## monoclinic Sr$_{2}$CaI$_{6}$ (space group C2/m, monoclinic)
r2SCAN+rVV10 results
hole mass (at 20° from [10−1]): 0.50 m_e
hole mass (along b): 1.8 m_e
hole mass (at 22° from [101]): 1.9 m_e